Computed values

* CH3CH(CH3)OH* → CH3CH(CH3)O* + H* on acac-precovered Ru(0001) (2.5 acac/nm²), 1.59 nm² cell, acac: acetylacetonate: RPBE//rev-vdW-DF2 (remark: the barrier may be too high, as the path starts above the reactants' lowest state; the clean surface's cell may differ in width) ETS(covered) − ETS(clean), both relative to the gas phase 0.44 eV
* reaction Rh(EtCp)(cod)* → Rh(cod)* + (EtCp)* on Rh(111) precovered with 5.7 NH per nm², 1.57 nm² cell, cod: 1,5-cyclooctadiene: r2SCAN+rVV10//rev-vdW-DF2 (remark: the same calculation in rev-vdW-DF2 missed its lab check on clean surfaces' barriers; the clean surface's value is doubtful; the saddle is mainly another motion than the bond's breaking; the slab's lower magnetic state isn't used; it binds differently on the clean surface) ETS(covered) − ETS(clean), both relative to the gas phase 1.13 eV
* Ir(hfac)(CO)2* → Ir(CF3C(O)CC(CF3)O)(CO)2* + H* on Ir(111) with 5.6 CO nm⁻² preadsorbed, 1.61 nm² cell, hfac: hexafluoroacetylacetonate: RPBE//rev-vdW-DF2 (remark: it binds differently on the clean surface) ETS(covered) − ETS(clean), both relative to the gas phase 2.15 eV
* surface reaction CH3OH* → CH2OH* + H* on the (110) face of molybdenum with 1.1 preadsorbed C6H5CH3 per nm², periodic surface cell of 1.75 square nanometres: RPBE//rev-vdW-DF2 (remark: the clean surface's cell may differ in width) ETS(covered) − ETS(clean), both relative to the gas phase 0.17 eV